Relaxed structures from a DFT study of AlH(CH3) adsorbed on Al/Cu-terminated η2-CuAl(001) (axes b < c < a)

They can include metastable forms and reference structures, such as a clean host or a free molecule. Learned potentials proposed many of the starting structures, and made any amorphous part.

A slab (Al61CCu55H4), relaxed in rev-vdW-DF2 with the first 80 atoms held:
121
Lattice="11.861 0 0 -5.7262 10.3872 0 0 0 30" pbc="T T F"
Al 3.222 1.439 6
Cu 5.719 1.651 6.026
Al -0.295 3.516 6
Cu 2.202 3.728 6.026
Al 8.048 5.594 6
Cu -1.315 5.806 6.026
Al 4.531 7.671 6
Cu 7.028 7.883 6.026
Al 1.013 9.749 6
Cu 3.511 9.961 6.026
Al 8.217 1.863 6.053
Al 4.699 3.94 6.053
Al 1.182 6.018 6.053
Al -2.335 8.095 6.053
Al 6.008 10.173 6.053
Cu 1.074 1.818 7.314
Cu 9.417 3.895 7.314
Cu 5.9 5.973 7.314
Cu 2.382 8.05 7.314
Cu -1.135 10.128 7.314
Cu 10.333 1.429 7.399
Cu 6.815 3.507 7.399
Cu 3.298 5.584 7.399
Cu -0.219 7.662 7.399
Cu -3.737 9.739 7.399
Al 5.745 1.694 8.638
Al 2.228 3.772 8.638
Al -1.29 5.849 8.638
Al 7.054 7.926 8.638
Al 3.536 10.004 8.638
Al 2.954 0.985 8.86
Al -0.563 3.063 8.86
Al 7.78 5.14 8.86
Al 4.263 7.217 8.86
Al 0.745 9.295 8.86
Al 0.163 0.276 9.083
Al 8.507 2.353 9.083
Al 4.989 4.431 9.083
Al 1.472 6.508 9.083
Al -2.046 8.586 9.083
Cu 7.436 0.541 10.321
Cu 3.919 2.618 10.321
Cu 0.401 4.696 10.321
Cu -3.116 6.773 10.321
Cu 5.227 8.851 10.321
Cu 4.834 0.152 10.406
Cu 1.317 2.229 10.406
Cu -2.201 4.307 10.406
Cu 6.143 6.384 10.406
Cu 2.625 8.462 10.406
Al 9.552 0.107 11.668
Cu 0.189 0.319 11.694
Al 2.686 0.531 11.72
Al 6.035 2.185 11.668
Cu 8.532 2.397 11.694
Al -0.832 2.608 11.72
Al 2.517 4.262 11.668
Cu 5.015 4.474 11.694
Al 7.512 4.686 11.72
Al -1 6.34 11.668
Cu 1.497 6.551 11.694
Al 3.995 6.763 11.72
Al -4.518 8.417 11.668
Cu -2.02 8.629 11.694
Al 0.477 8.841 11.72
Cu 7.404 0.486 12.982
Cu 3.886 2.564 12.982
Cu 0.369 4.641 12.982
Cu -3.148 6.718 12.982
Cu 5.195 8.796 12.982
Cu 4.802 0.097 13.067
Cu 1.284 2.175 13.067
Cu -2.233 4.252 13.067
Cu 6.111 6.33 13.067
Cu 2.593 8.407 13.067
Al 0.214 0.362 14.305
Al 8.557 2.44 14.305
Al 5.04 4.517 14.305
Al 1.523 6.595 14.305
Al -1.995 8.672 14.305
Al 5.783 1.764 14.525
Al 7.096 7.993 14.525
Al 3.572 10.065 14.541
Al 2.261 3.792 14.582
Al -1.289 5.888 14.582
Al 3.008 1 14.735
Al 7.767 5.194 14.735
Al 4.293 7.265 14.741
Al 0.772 9.345 14.741
Al -0.534 3.111 14.773
Cu 0.643 5.106 16.04
Cu 3.195 5.469 16.049
Cu -0.271 7.516 16.049
Cu 10.252 1.293 16.089
Cu 6.731 3.364 16.065
Cu -3.821 9.596 16.065
Cu 7.702 0.973 16.177
Cu 4.181 3.057 16.179
Cu -2.859 7.215 16.179
Cu 5.478 9.292 16.177
Al 0.61 1.023 17.116
Al 8.945 3.106 17.115
Al 5.389 5.139 17.122
Al -1.618 9.278 17.122
Cu 3.056 1.129 17.233
Cu 7.857 5.299 17.232
Cu 4.336 7.362 17.241
Cu 0.836 9.428 17.241
Al 5.52 1.296 17.298
Cu -0.453 3.25 17.284
Al 6.814 7.537 17.298
Al 3.274 9.56 17.292
Al 1.818 7.095 17.412
Al 2.085 3.423 17.465
Al -1.527 5.557 17.468
H 1.421 6.421 18.943
Al 0.53 4.917 19.052
C 0.369 4.633 21.002
H -0.184 3.703 21.201
H 1.36 4.554 21.472
H -0.174 5.464 21.476

A slab (Al61CCu55H4), relaxed in rev-vdW-DF2 with the first 80 atoms held:
121
Lattice="11.861 0 0 -5.7262 10.3872 0 0 0 30" pbc="T T F"
Al 3.222 1.439 6
Cu 5.719 1.651 6.026
Al -0.295 3.516 6
Cu 2.202 3.728 6.026
Al 8.048 5.594 6
Cu -1.315 5.806 6.026
Al 4.531 7.671 6
Cu 7.028 7.883 6.026
Al 1.013 9.749 6
Cu 3.511 9.961 6.026
Al 8.217 1.863 6.053
Al 4.699 3.94 6.053
Al 1.182 6.018 6.053
Al -2.335 8.095 6.053
Al 6.008 10.173 6.053
Cu 1.074 1.818 7.314
Cu 9.417 3.895 7.314
Cu 5.9 5.973 7.314
Cu 2.382 8.05 7.314
Cu -1.135 10.128 7.314
Cu 10.333 1.429 7.399
Cu 6.815 3.507 7.399
Cu 3.298 5.584 7.399
Cu -0.219 7.662 7.399
Cu -3.737 9.739 7.399
Al 5.745 1.694 8.638
Al 2.228 3.772 8.638
Al -1.29 5.849 8.638
Al 7.054 7.926 8.638
Al 3.536 10.004 8.638
Al 2.954 0.985 8.86
Al -0.563 3.063 8.86
Al 7.78 5.14 8.86
Al 4.263 7.217 8.86
Al 0.745 9.295 8.86
Al 0.163 0.276 9.083
Al 8.507 2.353 9.083
Al 4.989 4.431 9.083
Al 1.472 6.508 9.083
Al -2.046 8.586 9.083
Cu 7.436 0.541 10.321
Cu 3.919 2.618 10.321
Cu 0.401 4.696 10.321
Cu -3.116 6.773 10.321
Cu 5.227 8.851 10.321
Cu 4.834 0.152 10.406
Cu 1.317 2.229 10.406
Cu -2.201 4.307 10.406
Cu 6.143 6.384 10.406
Cu 2.625 8.462 10.406
Al 9.552 0.107 11.668
Cu 0.189 0.319 11.694
Al 2.686 0.531 11.72
Al 6.035 2.185 11.668
Cu 8.532 2.397 11.694
Al -0.832 2.608 11.72
Al 2.517 4.262 11.668
Cu 5.015 4.474 11.694
Al 7.512 4.686 11.72
Al -1 6.34 11.668
Cu 1.497 6.551 11.694
Al 3.995 6.763 11.72
Al -4.518 8.417 11.668
Cu -2.02 8.629 11.694
Al 0.477 8.841 11.72
Cu 7.404 0.486 12.982
Cu 3.886 2.564 12.982
Cu 0.369 4.641 12.982
Cu -3.148 6.718 12.982
Cu 5.195 8.796 12.982
Cu 4.802 0.097 13.067
Cu 1.284 2.175 13.067
Cu -2.233 4.252 13.067
Cu 6.111 6.33 13.067
Cu 2.593 8.407 13.067
Al 0.214 0.362 14.305
Al 8.557 2.44 14.305
Al 5.04 4.517 14.305
Al 1.523 6.595 14.305
Al -1.995 8.672 14.305
Al 2.259 3.845 14.528
Al -1.246 5.912 14.528
Al 7.085 7.991 14.534
Al 3.578 10.066 14.526
Al 5.759 1.698 14.627
Al 2.94 1.035 14.736
Al 4.288 7.268 14.743
Al 0.799 9.302 14.73
Al -0.53 3.117 14.754
Al 7.815 5.191 14.763
Cu 7.689 0.975 16.141
Cu 10.261 1.289 16.063
Cu 4.166 3.034 16.095
Cu 6.706 3.397 16.1
Cu 3.23 5.444 16.074
Cu -0.313 7.522 16.068
Cu -3.818 9.589 16.076
Cu 0.669 5.14 16.172
Cu -2.874 7.198 16.183
Cu 5.489 9.294 16.169
Al 8.989 3.111 17.042
Al 0.598 1.001 17.116
Al 1.892 7.23 17.113
Al -1.61 9.329 17.124
Cu 3.046 1.145 17.229
Cu 4.333 7.406 17.244
Cu 0.837 9.453 17.221
Cu -0.436 3.229 17.258
Al 2.041 3.405 17.322
Cu 7.858 5.275 17.294
Al -1.506 5.479 17.322
Al 6.79 7.501 17.298
Al 3.303 9.649 17.32
Al 5.304 5.149 17.374
Al 5.529 1.336 17.557
Al 6.604 3.306 18.828
H 5.249 4.418 18.952
H 8.59 2.765 20.399
C 7.676 3.372 20.492
H 7.976 4.403 20.728
H 7.086 2.972 21.331

A slab (Al61CCu55H4), relaxed in rev-vdW-DF2 with the first 80 atoms held:
121
Lattice="11.861 0 0 -5.7262 10.3872 0 0 0 30" pbc="T T F"
Al 3.222 1.439 6
Cu 5.719 1.651 6.026
Al -0.295 3.516 6
Cu 2.202 3.728 6.026
Al 8.048 5.594 6
Cu -1.315 5.806 6.026
Al 4.531 7.671 6
Cu 7.028 7.883 6.026
Al 1.013 9.749 6
Cu 3.511 9.961 6.026
Al 8.217 1.863 6.053
Al 4.699 3.94 6.053
Al 1.182 6.018 6.053
Al -2.335 8.095 6.053
Al 6.008 10.173 6.053
Cu 1.074 1.818 7.314
Cu 9.417 3.895 7.314
Cu 5.9 5.973 7.314
Cu 2.382 8.05 7.314
Cu -1.135 10.128 7.314
Cu 10.333 1.429 7.399
Cu 6.815 3.507 7.399
Cu 3.298 5.584 7.399
Cu -0.219 7.662 7.399
Cu -3.737 9.739 7.399
Al 5.745 1.694 8.638
Al 2.228 3.772 8.638
Al -1.29 5.849 8.638
Al 7.054 7.926 8.638
Al 3.536 10.004 8.638
Al 2.954 0.985 8.86
Al -0.563 3.063 8.86
Al 7.78 5.14 8.86
Al 4.263 7.217 8.86
Al 0.745 9.295 8.86
Al 0.163 0.276 9.083
Al 8.507 2.353 9.083
Al 4.989 4.431 9.083
Al 1.472 6.508 9.083
Al -2.046 8.586 9.083
Cu 7.436 0.541 10.321
Cu 3.919 2.618 10.321
Cu 0.401 4.696 10.321
Cu -3.116 6.773 10.321
Cu 5.227 8.851 10.321
Cu 4.834 0.152 10.406
Cu 1.317 2.229 10.406
Cu -2.201 4.307 10.406
Cu 6.143 6.384 10.406
Cu 2.625 8.462 10.406
Al 9.552 0.107 11.668
Cu 0.189 0.319 11.694
Al 2.686 0.531 11.72
Al 6.035 2.185 11.668
Cu 8.532 2.397 11.694
Al -0.832 2.608 11.72
Al 2.517 4.262 11.668
Cu 5.015 4.474 11.694
Al 7.512 4.686 11.72
Al -1 6.34 11.668
Cu 1.497 6.551 11.694
Al 3.995 6.763 11.72
Al -4.518 8.417 11.668
Cu -2.02 8.629 11.694
Al 0.477 8.841 11.72
Cu 7.404 0.486 12.982
Cu 3.886 2.564 12.982
Cu 0.369 4.641 12.982
Cu -3.148 6.718 12.982
Cu 5.195 8.796 12.982
Cu 4.802 0.097 13.067
Cu 1.284 2.175 13.067
Cu -2.233 4.252 13.067
Cu 6.111 6.33 13.067
Cu 2.593 8.407 13.067
Al 0.214 0.362 14.305
Al 8.557 2.44 14.305
Al 5.04 4.517 14.305
Al 1.523 6.595 14.305
Al -1.995 8.672 14.305
Al -1.247 5.916 14.525
Al 7.09 7.988 14.541
Al 3.574 10.073 14.525
Al 5.778 1.714 14.582
Al 2.229 3.811 14.582
Al -0.576 3.117 14.735
Al 7.811 5.188 14.742
Al 4.29 7.267 14.742
Al 0.799 9.31 14.735
Al 2.983 1.034 14.773
Cu 4.161 3.028 16.04
Cu 6.712 3.392 16.049
Cu 3.247 5.438 16.049
Cu 10.248 1.286 16.065
Cu -0.304 7.519 16.065
Cu -3.818 9.602 16.089
Cu 7.699 0.98 16.179
Cu 0.658 5.138 16.178
Cu -2.866 7.215 16.177
Cu 5.493 9.283 16.177
Al 0.601 1.028 17.115
Al 8.906 3.062 17.122
Al 1.899 7.2 17.122
Al -1.599 9.332 17.115
Cu -0.486 3.221 17.233
Cu 7.853 5.284 17.241
Cu 4.354 7.35 17.241
Cu 0.847 9.439 17.233
Cu 3.064 1.172 17.283
Al -1.53 5.459 17.298
Al 6.791 7.482 17.292
Al 3.311 9.606 17.298
Al 5.335 5.016 17.413
Al 5.602 1.346 17.466
Al 1.991 3.479 17.466
H 4.937 4.341 18.944
Al 4.046 2.837 19.052
C 3.872 2.548 21
H 3.292 1.632 21.19
H 4.859 2.435 21.472
H 3.353 3.391 21.478

A slab (Al61CCu55H4), relaxed in rev-vdW-DF2 with the first 80 atoms held:
121
Lattice="11.861 0 0 -5.7262 10.3872 0 0 0 30" pbc="T T F"
Al 3.222 1.439 6
Cu 5.719 1.651 6.026
Al -0.295 3.516 6
Cu 2.202 3.728 6.026
Al 8.048 5.594 6
Cu -1.315 5.806 6.026
Al 4.531 7.671 6
Cu 7.028 7.883 6.026
Al 1.013 9.749 6
Cu 3.511 9.961 6.026
Al 8.217 1.863 6.053
Al 4.699 3.94 6.053
Al 1.182 6.018 6.053
Al -2.335 8.095 6.053
Al 6.008 10.173 6.053
Cu 1.074 1.818 7.314
Cu 9.417 3.895 7.314
Cu 5.9 5.973 7.314
Cu 2.382 8.05 7.314
Cu -1.135 10.128 7.314
Cu 10.333 1.429 7.399
Cu 6.815 3.507 7.399
Cu 3.298 5.584 7.399
Cu -0.219 7.662 7.399
Cu -3.737 9.739 7.399
Al 5.745 1.694 8.638
Al 2.228 3.772 8.638
Al -1.29 5.849 8.638
Al 7.054 7.926 8.638
Al 3.536 10.004 8.638
Al 2.954 0.985 8.86
Al -0.563 3.063 8.86
Al 7.78 5.14 8.86
Al 4.263 7.217 8.86
Al 0.745 9.295 8.86
Al 0.163 0.276 9.083
Al 8.507 2.353 9.083
Al 4.989 4.431 9.083
Al 1.472 6.508 9.083
Al -2.046 8.586 9.083
Cu 7.436 0.541 10.321
Cu 3.919 2.618 10.321
Cu 0.401 4.696 10.321
Cu -3.116 6.773 10.321
Cu 5.227 8.851 10.321
Cu 4.834 0.152 10.406
Cu 1.317 2.229 10.406
Cu -2.201 4.307 10.406
Cu 6.143 6.384 10.406
Cu 2.625 8.462 10.406
Al 9.552 0.107 11.668
Cu 0.189 0.319 11.694
Al 2.686 0.531 11.72
Al 6.035 2.185 11.668
Cu 8.532 2.397 11.694
Al -0.832 2.608 11.72
Al 2.517 4.262 11.668
Cu 5.015 4.474 11.694
Al 7.512 4.686 11.72
Al -1 6.34 11.668
Cu 1.497 6.551 11.694
Al 3.995 6.763 11.72
Al -4.518 8.417 11.668
Cu -2.02 8.629 11.694
Al 0.477 8.841 11.72
Cu 7.404 0.486 12.982
Cu 3.886 2.564 12.982
Cu 0.369 4.641 12.982
Cu -3.148 6.718 12.982
Cu 5.195 8.796 12.982
Cu 4.802 0.097 13.067
Cu 1.284 2.175 13.067
Cu -2.233 4.252 13.067
Cu 6.111 6.33 13.067
Cu 2.593 8.407 13.067
Al 0.214 0.362 14.305
Al 8.557 2.44 14.305
Al 5.04 4.517 14.305
Al 1.523 6.595 14.305
Al -1.995 8.672 14.305
Al 5.792 1.746 14.534
Al 2.253 3.861 14.508
Al -1.249 5.913 14.528
Al 7.088 7.996 14.532
Al 3.586 10.069 14.524
Al 2.986 1.045 14.791
Al -0.526 3.109 14.756
Al 7.811 5.192 14.767
Al 4.292 7.27 14.761
Al 0.773 9.347 14.76
Cu 10.258 1.284 16.077
Cu 4.169 3.042 16.112
Cu 6.729 3.362 16.085
Cu 3.213 5.44 16.082
Cu -0.308 7.525 16.065
Cu -3.792 9.594 16.065
Cu 7.703 0.973 16.158
Cu 0.658 5.136 16.184
Cu -2.871 7.19 16.152
Cu 5.498 9.291 16.196
Al 0.601 0.981 17.149
Al 8.938 3.07 17.12
Al 5.408 5.143 17.131
Al 1.883 7.232 17.123
Cu 3.034 1.156 17.322
Al 5.522 1.295 17.302
Cu -0.462 3.213 17.258
Al 2.008 3.392 17.303
Cu 7.87 5.288 17.278
Al -1.517 5.464 17.312
Cu 4.352 7.373 17.263
Al 6.832 7.54 17.316
Al -1.691 9.136 17.333
Cu 0.812 9.459 17.265
Al 3.298 9.615 17.3
H -1.827 9.049 19.077
Al 3.963 0.399 19.385
C 4.261 0.648 21.309
H 4.422 1.709 21.547
H 5.138 0.078 21.649
H 3.386 0.299 21.88

A slab (Al61CCu55H4), relaxed in rev-vdW-DF2 with the first 80 atoms held:
121
Lattice="11.861 0 0 -5.7262 10.3872 0 0 0 30" pbc="T T F"
Al 3.222 1.439 6
Cu 5.719 1.651 6.026
Al -0.295 3.516 6
Cu 2.202 3.728 6.026
Al 8.048 5.594 6
Cu -1.315 5.806 6.026
Al 4.531 7.671 6
Cu 7.028 7.883 6.026
Al 1.013 9.749 6
Cu 3.511 9.961 6.026
Al 8.217 1.863 6.053
Al 4.699 3.94 6.053
Al 1.182 6.018 6.053
Al -2.335 8.095 6.053
Al 6.008 10.173 6.053
Cu 1.074 1.818 7.314
Cu 9.417 3.895 7.314
Cu 5.9 5.973 7.314
Cu 2.382 8.05 7.314
Cu -1.135 10.128 7.314
Cu 10.333 1.429 7.399
Cu 6.815 3.507 7.399
Cu 3.298 5.584 7.399
Cu -0.219 7.662 7.399
Cu -3.737 9.739 7.399
Al 5.745 1.694 8.638
Al 2.228 3.772 8.638
Al -1.29 5.849 8.638
Al 7.054 7.926 8.638
Al 3.536 10.004 8.638
Al 2.954 0.985 8.86
Al -0.563 3.063 8.86
Al 7.78 5.14 8.86
Al 4.263 7.217 8.86
Al 0.745 9.295 8.86
Al 0.163 0.276 9.083
Al 8.507 2.353 9.083
Al 4.989 4.431 9.083
Al 1.472 6.508 9.083
Al -2.046 8.586 9.083
Cu 7.436 0.541 10.321
Cu 3.919 2.618 10.321
Cu 0.401 4.696 10.321
Cu -3.116 6.773 10.321
Cu 5.227 8.851 10.321
Cu 4.834 0.152 10.406
Cu 1.317 2.229 10.406
Cu -2.201 4.307 10.406
Cu 6.143 6.384 10.406
Cu 2.625 8.462 10.406
Al 9.552 0.107 11.668
Cu 0.189 0.319 11.694
Al 2.686 0.531 11.72
Al 6.035 2.185 11.668
Cu 8.532 2.397 11.694
Al -0.832 2.608 11.72
Al 2.517 4.262 11.668
Cu 5.015 4.474 11.694
Al 7.512 4.686 11.72
Al -1 6.34 11.668
Cu 1.497 6.551 11.694
Al 3.995 6.763 11.72
Al -4.518 8.417 11.668
Cu -2.02 8.629 11.694
Al 0.477 8.841 11.72
Cu 7.404 0.486 12.982
Cu 3.886 2.564 12.982
Cu 0.369 4.641 12.982
Cu -3.148 6.718 12.982
Cu 5.195 8.796 12.982
Cu 4.802 0.097 13.067
Cu 1.284 2.175 13.067
Cu -2.233 4.252 13.067
Cu 6.111 6.33 13.067
Cu 2.593 8.407 13.067
Al 0.214 0.362 14.305
Al 8.557 2.44 14.305
Al 5.04 4.517 14.305
Al 1.523 6.595 14.305
Al -1.995 8.672 14.305
Al 5.785 1.762 14.52
Al 2.266 3.839 14.535
Al -1.248 5.916 14.523
Al 7.089 7.997 14.53
Al 3.564 10.06 14.55
Al 2.98 1.041 14.742
Al 7.815 5.176 14.744
Al 0.738 9.344 14.729
Al -0.529 3.112 14.751
Al 4.317 7.247 14.764
Cu 10.287 1.279 16.032
Cu -3.834 9.628 16.022
Cu 6.729 3.361 16.061
Cu 3.215 5.453 16.083
Cu -0.303 7.511 16.065
Cu 5.453 9.279 16.135
Cu 7.691 0.967 16.164
Cu 4.165 3.052 16.174
Cu 0.669 5.127 16.191
Cu -2.861 7.201 16.171
Al 8.93 3.02 17.122
Al 5.407 5.136 17.131
Al 1.901 7.244 17.15
Al -1.664 9.281 17.12
Cu 3.026 1.117 17.241
Cu 7.877 5.265 17.248
Cu 0.794 9.446 17.226
Al 5.506 1.301 17.296
Cu -0.478 3.18 17.25
Al 1.954 3.302 17.269
Al -1.52 5.433 17.287
Cu 4.366 7.392 17.297
Al 6.832 7.508 17.28
Al 3.245 9.667 17.437
Al 0.515 0.836 17.542
Al 5.481 9.409 19.001
H 3.85 10.101 18.98
C 5.631 8.575 20.792
H 4.835 7.832 20.948
H 6.6 8.066 20.91
H 5.552 9.344 21.576
